Calculations on γ-CuTi-type TiAg with rMS-RPBEl (remark: doubtful) yield a mean density of states in a window of roughly ±0.2 eV centred on E<sub>F</sub> of 0.461 states/eV per atom and an average Fermi velocity of 2.834 10⁵ m/s. Calculations on tetragonal Au<sub>2</sub>CdGeTe<sub>4</sub> (I-42m, #121) with r2SCAN yield a ρ of 7.147 g/cm3, an average distance from each atom to its closest neighbor of 2.697 Å, an a-axis lattice constant of 6.372 Å, a lattice constant c of 12.47 Å and a mean distance between the germanium site and the 4 closest atoms of 2.652 Å. With BEEF-vdW, we obtain for trigonal Sr<sub>3</sub>SSe<sub>2</sub> (P-3m1, #164) (pressure: 2 GPa) a V/N of 29.3 Å³/atom. Calculations on monoclinic In<sub>4</sub>Al<sub>3</sub>P<sub>6</sub>Sb (Cm, #8) (shear strain of +4.5% between the [001] and [010] directions) with evGW@r2SCAN yield a theoretical lowest direct band-gap energy E<sub>dir</sub> of 1.971 eV. Calculations on tetragonal Sc<sub>4</sub>NbV<sub>3</sub>Si<sub>4</sub> (I-42m, #121) with PBEsol (remark: doubtful: the cell and its end members may not have kept one structure) yield a mixing enthalpy with respect to P4/nmm ScNbSi and P4/nmm ScVSi of 7.483 meV per atom. Calculations on orthorhombic TaTi<sub>2</sub>Ni<sub>6</sub>Al<sub>3</sub> (Immm, #71) with MACE-MPA-0 (machine-learned potential) yield a V/N of 12.9 Å³/atom. With PBEsol, we obtain for trigonal Mg<sub>3</sub>CdZn<sub>2</sub>Se<sub>6</sub> (P3m1, #156) a hole effective mass (harmonic mean over directions) of 0.408 m_0, a G<sub>VRH</sub> of 17.44 GPa, a Young's modulus E in the Hill approximation of 47.11 GPa, an elastic stiffness constant C<sub>11</sub> of 76.44 GPa and an elastic stiffness constant C<sub>12</sub> of 42.13 GPa. Calculations on orthorhombic Ga<sub>5</sub>N<sub>4</sub>As (Imm2, #44) with r2SCAN+SOC yield a mean density of states in a window of roughly ±0.2 eV centred on E<sub>F</sub> of 0.047 states/eV per atom.